Within DFT-r2SCAN, Al2YbSi2 (space group #164) is found to have a Re(ε) at 633 nm of 12 and an ε2 at 633 nm of 13.